- CaMnSSe (space group Cm): PBEsol shortest Se–neighbor distance in the first coordination shell 2.673 Å, longest Se bond length in the first coordination shell 2.897 Å
- tetragonal YLiO₂: TPSS conduction-band effective mass 0.47 mₑ